Simulation summary

monoclinic Cd2Cu4Si2Te3Se5 (space group Cm) | OFR2 (remark: doubtful: it includes the strain energy of another functional's geometry) | formation energy: -0.2 eV per atom